We ran DFT (PBEsol) on the (110) surface of HfZrN2 (space group P4/mmm) (9.0 Å film) and found that its DOS within ~0.2 eV of E_F is 0.407 states/eV per atom.